formula	symmetry	system	theory	remark	result
amorphous In-Ga-Zn-O (In:Ga:Zn = 5:1:3)	-	O atom (bonded to 1 In and 3 Zn; 3.79 Å from the defect) at interstitial H (charge -1; as a hydroxyl; nearest metals Zn at 2.4 Å, In at 2.6 Å, Zn at 2.6 Å, In at 2.7 Å and Zn at 2.9 Å)	r2SCAN	such values missed their lab check; a learned potential made the glass; it may ionize in a larger cell; metals trap two of the electrons, and in HSE06 such forms are almost never as stable as charge +1; includes a lasting rearrangement of the glass	¹⁷O quadrupole coupling constant (C_Q) 2.88 MHz; quadrupolar asymmetry parameter ηQ 0.43
Be-substituted Pbca Hf₀.₅Zr₀.₅O₂ (antipolar orthorhombic), Be/(all cations) = 6.25%, compensating O vacancy site fraction = 3.12%	-	stress-free, one quasi-random Hf15Zr15Be2O62 cell	r2SCAN+rVV10	-	effective CN of O 3.1; average bond length lav of O 2.077 Å
boron-doped wurtzite AlN (4.17% of cation sites)	-	(0001) film at +2% biaxial strain, one quasi-random Al46B2N48 cell, lowest unconstrained path found for polarization reversal in 48 formula units	LDA	not checked against measurements	polarisation switching barrier 79.4 meV per formula unit
α-Ga2O3	R-3c	interstitial Ti	r2SCAN	-	titanium Bader net charge at a total defect charge of +3 1.96 e; titanium Bader net charge at a total defect charge of +2 1.82 e
Si(110)-H surface	-	reaction H* + H* → H2(g) (recombinative desorption) at two top atoms that surface each other across a trough (Ge-H and Ge-H), 1.25 nm² cell	rev-vdW-DF2//r2SCAN+rVV10	r2SCAN+rVV10 missed its lab check on barriers	forward activation energy 1.69 eV; reverse activation energy from the adsorbed products 0.12 eV
bare (111)-oriented iridium surface	-	C atom (bonded to 3 H and N; one of 4 alike) of intact adsorbed SiMe2(NMe2)2, coverage 0.98 per nm²	RPBE ΔSCF on r2SCAN+rVV10 geometries	its lab check passed, but had no case like this	binding energy Eb of the carbon 1s level with respect to the Fermi energy after calibration to one experimental line 285.51 eV
fluorinated (110) face of rutile-phase GeO₂ carrying 5.6 terminal and 5.6 bridging fluorine atoms per square nanometer	-	surface F atom (bonded to Ge; level with the surface's top heavy atom; one of 6 alike)	HSE06 ΔSCF on r2SCAN+rVV10 geometries	its lab check passed, but had no case like this	F 1s XPS binding energy on the vacuum scale with single-line experimental calibration 691.58 eV
amorphous Al₂O₃ with 7.2 F/nm²	-	reaction AlBr* + 2 F* → Al vacancy + AlF2Br(g) at a top Al atom (originally bonded to 2 O and 2 F), 1.11 nm² cell	rev-vdW-DF2//r2SCAN+rVV10	not checked against measurements; one patch of a glass that a learned potential made; the surface is metastable, as it has a lower form	desorption energy of the etching product 2.74 eV
Mo	Im3̄m	S bound to a monovacancy, vacancies in equilibrium, under 1 bar each of H2S and H2, if no compound forms	r2SCAN	not checked against measurements	common logarithm of the equilibrium S-to-host atom ratio in solid solution at 100 °C -22.2; common logarithm of the equilibrium S-to-host atom ratio in solid solution at 400 °C -12.7; common logarithm of the equilibrium S-to-host atom ratio in solid solution at 800 °C -8.2
TaAs	I4₁md	freestanding NW (wire axis ∥ [110], D = 0.8 nm), 14 atoms per repeat, as Ta7As7	PBEsol on rescaled r2SCAN geometries	partly reconstructed from the ideal cut	density of states at the Fermi level 0.162 states/(eV atom)
beta-Si₃N₄	-	(Hᵢ–Vac_Si) defect complex, charge -3, Cs symmetry, further mode above the host's phonon bands: the only one, largest on an N with 2 Si as neighbours	r2SCAN	-	wave number within the harmonic approximation 1284 cm-1
a vacancy of N at the 180° domain wall on (21-30) in wurtzite AlN	-	an IDB* with a kink every 2½ cells, whose step moves those kinks, at +4% biaxial strain across the polar axis, charge +1, one defect per 83 Å² of wall	r2SCAN+rVV10	not checked against measurements; uncorrected for its images' field, which can attract the wall	binding energy of the defect to the domain wall, positive for attraction 0.160 eV; abs(E_domain 1 − E_domain 2) of the defect 0.000 eV
a-In-Ga-O (cation ratio In:Ga = 3:1)	-	O atom (bonded to 3 In and 1 Ga; 3.07 Å from the defect) at interstitial H (charge -1; as a hydroxyl; nearest metals In at 2.6 Å, In at 2.6 Å, In at 2.7 Å, Ga at 2.8 Å and Ga at 2.9 Å)	r2SCAN	not checked against measurements; a learned potential made the glass; it may ionize in a larger cell; metals trap two of the electrons, and in HSE06 such forms are almost never as stable as charge +1; without the cell's charged background, about 0.2 eV higher per unit of positive charge; with the core hole its sign may differ	initial-state contribution to the O 1s binding energy shift from the average over O atoms in the defect-free film 0.35 eV; defect-induced initial-state shift in the O 1s binding energy of the same atom -0.17 eV
PtS₂ on H-MoTe₂ (antiparallel heterobilayer, AbA BaC stacking)	-	sites lettered from the bottom, anions in capitals, strained to a common lattice	optB86b-vdW	not checked against measurements	valence-band maximum (VBM) vs. vacuum above the slab -5.399 eV; conduction-band minimum (CBM) measured from the upper-surface vacuum level -4.774 eV
bare Co(0001)	-	reaction [C2H3O2]* + Ru(tmm)(CO)3 → [C2H3O2]Ru(tmm)(CO)2* + CO (Ru(tmm)(CO)3 = tricarbonyl(trimethylenemethane)ruthenium) at a full inhibitor layer of acetic acid (bound by AcOH → C2H3O2* + ½ H2; 6.8 per nm²), 1.47 nm² cell, gas at 10 Pa	transition-state theory on optB88-vdW//r2SCAN+rVV10	not checked against measurements; the separated products may be too high; with estimated vibrations	Ea,des of the gaseous product at 250 °C (Arrhenius) 0.28 eV; log10 k_des (k_des in s⁻¹) for the gaseous product at 250 °C 11.9
the aqueous cleavage of the Si-O bond of Si(OSiH3)F2-OSiH3 (a cluster model of SiO2) by H3PO4 with H3O⁺	-	3 further explicit waters, etchant at 1 mol/L, its parts already together, associative path	PBE0-D3(BJ)/SMD//B3LYP-D4	this method missed its lab check; in ωB97M-V/SMD it lies below a neighboring minimum, so is no barrier from that side	activation free energy from the separated reactants to the first transition state (Si–O bond formation) at 25 °C 58.3 kJ mol⁻¹; free energy of the hydrogen-transfer transition state TS2 with respect to the isolated reactants at 25 °C 43.3 kJ mol⁻¹
perovskite-phase SrTiO₃ with 2 aluminum substituted for titanium and 1 oxygen vacancy for every 4 formula units	-	lowest arrangement found, stress-free, space group P4/mmm, pseudocubic axes a ≤ b ≤ c	PBEsol	the same calculation in r2SCAN+rVV10 missed its lab check; omits the quantum motion that keeps real SrTiO3 non-polar	soft-mode frequency along the a axis 51 cm-1; soft-mode frequency along the b axis 51 cm-1; wavenumber of the soft transverse optical phonon polarised along c 111 cm-1; soft-mode fraction of the ionic dielectric constant along a 0.12; soft-mode fraction of the ionic dielectric tensor component ε_ion,bb 0.12; soft-mode fraction of the ionic dielectric constant along c 0.79
clean (111)-oriented platinum surface	-	one impact of a neutral 6.8 eV Xe atom, incident at 45° from the normal, on a line that passes 1.37 Å from Pt at the top and 0.74 Å from Pt at the top, slab at 0 K, depths below the host's highest atom, negative above it	r2SCAN molecular dynamics	one trajectory, not a mean	substrate kinetic energy Ek at 1.3 fs 0.00 eV; substrate kinetic energy Ek at 24 fs 0.00 eV; substrate kinetic energy Ek at 44.4 fs 0.00 eV; substrate kinetic energy Ek at 64.9 fs 0.00 eV; substrate kinetic energy Ek at 85.6 fs 0.01 eV; substrate kinetic energy Ek at 107.9 fs 0.23 eV
gas-phase dissociative electron attachment e⁻ + Si(NMe2)3(NEtMe) → Si(NMe2)2(NEtMe) + NMe2⁻	-	-	PBE0-D3(BJ)//ωB97X-D3(BJ)	not checked against measurements	thermodynamic threshold (T = 0 K) 3.61 eV
LaAg₂	Imma	r2SCAN structure, axes a < b < c	r2SCAN + spin-orbit coupling + Boltzmann transport with a constant mean free path	the same calculation in r2SCAN missed its lab check; a component's sign depends on the scattering that is assumed	295 K ordinary Hall coeff. (low field, B along a, − for electrons, + for holes) -2.60 ×10⁻¹⁰ m³/C; ordinary low-field Hall coefficient RH for B ∥ b at 295 K (negative for electrons) 0.743 ×10⁻¹⁰ m³/C; RH (ordinary, B → 0, B ∥ c, T = 295 K, negative if electron-like) 0.091 ×10⁻¹⁰ m³/C; ordinary Hall coefficient R0 in the weak-field limit at 295 K, averaged over directions (negative for electron-like carriers) -0.590 ×10⁻¹⁰ m³/C
one Ag atom on free-standing monolayer 1H-TaS2 with O in place of one S of the upper face	-	where it lands from below	rev-vdW-DF2	-	atoms-in-molecules (AIM) charge on Ag 0.49 e; Ag magnetic moment (Hirshfeld) 0.00 μ_B; N↑ − N↓ 0 μ_B; nearest-neighbour Ag–S distance 2.54 Å; nearest-neighbour Ag–Ta distance 3.21 Å
single Ru atom inserted into an amorphous SiN:H network with 20 at.% H	-	charge +4, Fermi level at mid-gap, mean over cells' lowest sites	DD-PBE0 on r2SCAN geometries	not checked against measurements; the glass is a bond-switching model; charge or spin leaves the guest in some cells; an electronic state is unsure	solution energy referenced to the isolated Ru atom 3.48 eV
gas-phase reaction PdBr → Pd + Br	-	-	a collision-limit estimate on PBE0-D3(BJ)	not checked against measurements	upper bound on log10(k∞/s⁻¹) at 200 °C -13.2; upper bound on log10(k∞/s⁻¹) at 300 °C -8.5; upper bound on log10(k∞/s⁻¹) at 400 °C -5.2
reaction Co(iPr-amd)* + H* → Co* + HiPr-amd* on Co/Si-terminated CoSi(100)	-	HiPr-amd: N,N'-diisopropylacetamidine, iPr-amd: N,N'-diisopropylacetamidinate	rev-vdW-DF2	this method puts whole depositions too far uphill	ΔE of reaction with adsorbates at infinite separation 0.68 eV
α-cristobalite SiO2(101) with 4.9 single silanols per nm²	-	reaction O-Hf(NEtMe)(OH)2* + H2O → O-Hf(OH)3* + HNEtMe (co-reactant's ligand exchange; following O-H* + Hf(NEtMe)4 → O-Hf(NEtMe)3* + HNEtMe and then O-Hf(NEtMe)3* + H2O → O-Hf(NEtMe)2(OH)* + HNEtMe and then O-Hf(NEtMe)2(OH)* + H2O → O-Hf(NEtMe)(OH)2* + HNEtMe; the grafted Hf is bonded to one O and one OH of the surface), 1.63 nm² cell	r2SCAN+rVV10	this method missed its lab check on barriers	activation energy with respect to the adsorbed reactant 0.17 eV; transition-state energy relative to the separated reactants -0.59 eV; reverse activation energy from the adsorbed products 1.08 eV; overall reaction barrier, maximum energy rise from any state to a subsequent state, including product desorption 1.10 eV
splitting of CCHCHC(O)CHC* into co-products CHCHC* and CCHCO* on the (101̄5) face of ruthenium	-	-	harmonic transition-state theory on optB88-vdW//rev-vdW-DF2	the same calculation in rev-vdW-DF2 missed its lab check on barriers	log10(kf/s⁻¹) at 200 °C 8.0; log10(kf/s⁻¹) at 300 °C 9.0; log10(kf/s⁻¹) at 400 °C 9.8; base-10 logarithm of the per-site reverse rate constant in s⁻¹ at 300 °C and unit coverages 4.9
aqueous conversion of [CeCl(H2O)7]³⁺ (square antiprismatic, singlet) to [CeCl(H2O)8]³⁺ (tricapped trigonal prismatic, singlet)	-	balanced by liquid water	LC-ωPBE-D3(BJ)/SMD//B3LYP-D4 with no outer waters	not checked against measurements	change in standard Gibbs free energy at 25 °C 5.7 kJ mol⁻¹
H/Si(001)-(2×1) (fully covered apart from the reacting sites)	-	band of the Si-Si stretch of SiH3 bonded to Si (mixed with the motion of the slab's own bonds; one mode per cell) at the reacting site after the step Si2H6(g) → Si2H5* + H* (at the two atoms of one dimer (bare Si and bare Si)), 2.4 nm² cell	r2SCAN+rVV10	the product may have lower forms	wave number (harmonic) 413 cm-1
one adsorbed Cu atom at an A-type step (square microfacet) of Cu(111) with an alternating Cu–Ti step edge	-	-	transition-state theory on PBEsol	the same calculation in r2SCAN+rVV10 missed its lab check on barriers; the added element's arrangement is assumed	step-down hop rate per path at 25 °C 7000 s⁻¹; step-down hop rate per path at 100 °C 380000 s⁻¹; step-down hop rate per path at 250 °C 3.5e+07 s⁻¹; step-down hop rate per path at 400 °C 4.4e+08 s⁻¹
amorphous InGaZnO4 (cooled at 270 K/ps)	-	O atom (bonded to 2 In and 1 Zn at 1.95 to 2.13 Å), defect-free, quenched sample 5	r2SCAN with semicore states	such values missed their lab check; a learned potential made the glass	¹⁷O quadrupole coupling constant (C_Q) 5.27 MHz
amorphous Ga-Zn oxide (Ga:Zn = 1:2)	-	Ga atom (bonded to 4 O; 3.72 Å from the defect) at interstitial H (charge +1; as a hydroxyl; nearest metals Zn at 2.5 Å, Zn at 2.5 Å, Zn at 2.7 Å, Zn at 2.9 Å and Zn at 3.2 Å)	r2SCAN	such values missed their lab check; a learned potential made the glass; includes a lasting rearrangement of the glass; the sign means little, as η is near 1	⁷¹Ga quadrupole coupling constant (C_Q) 16.4 MHz; quadrupolar asymmetry parameter ηQ 0.92
CH₃CHCH(a) → CH₃CCH(a) + H(a) on NiSi(111)-Ni/Si	-	-	harmonic transition-state theory on rev-vdW-DF2	this method missed its lab check on barriers	log10(kf/s⁻¹) at 200 °C 0.8; log10(kf/s⁻¹) at 300 °C 3.0; log10(kf/s⁻¹) at 400 °C 4.5; base-10 logarithm of the per-site reverse rate constant in s⁻¹ at 300 °C and unit coverages 2.6